1. Cu2MgSnTe4 in I-42m, neutral Cu vacancy: r2SCAN+rVV10 change in net magnetic moment per vacancy 0.00 μ_B
2. Y7Ni4SbF32 in No. 8: r2SCAN+U cell volume per atom 13.0 Å3/atom
3. PaIr3 in Pm-3m: r2SCAN+rVV10 crystal elongation from the Wulff construction 1, equilibrium crystal shape (ECS) flatness 1, relative area of the most exposed facet family in the Wulff construction 46 %, Wulff-averaged surface energy 2.893 J/m², formation energy E_f of 5 nm NPs -0.507 eV atom⁻¹, sphericity of the Wulff shape 0.96
4. Zr4BN2 in Cmcm, (023) surface: r²SCAN (remark: on (023), with the saddle 1.20 eV below the gas) E_a(H2O(g) dissociative adsorption, r2SCAN) 0.00 eV
5. Fe7Ge(101) surface in No. 139: r²SCAN work function 4.34 eV
6. Zr2O(0001) surface in No. 149: PBEsol surface formation energy 1.73 J/m²
7. KNaLaNbO5 in No. 129: r²SCAN bulk modulus B 79 GPa
8. ZnAu2SiO4 in No. 7: r²SCAN theoretical density 8.12 g/cm^3, ΔE vs. competing phases 220 meV/atom, E_coh per atom 4.42 eV atom⁻¹